DFT results

Formula, Symmetry, System, Theory, Remark, Result
MnFe3, Pm-3m, -, DFT (PBEsol), doubtful, formation energy from the elements 0.0 eV/atom
PbSi4C3Ge2, P3m1, -, vdW-DF-cx, -, DOS within ~0.2 eV of E_F 0.149 states/eV per atom
SnPtSe4, -, "sheet, -1% biaxial strain in its plane", DFT-LDA, -, ionization energy 5.6 eV
ordered Ge0.5Si0.5O2, Cmmm, -1% axial strain in the [001] direction, DFT (PBEsol), without LO-TO splitting, maximum zone-center phonon frequency (no LO-TO splitting) 882 1/cm